Computed values

face-centered cubic Co was studied in PBE, where its density equals 8.999 g/cm^3, its nearest-neighbor distance averaged over all atoms equals 2.487 Å, its lattice parameter a equals 3.517 Å and its average distance from the Co site to its 12 nearest neighbors equals 2.487 Å. As measured, Co (Fm-3m) has a density of 8.67 g/cm³ (cubic, single crystal, 298 K, X-ray diffraction) and a = 3.537 Å (alpha, fcc).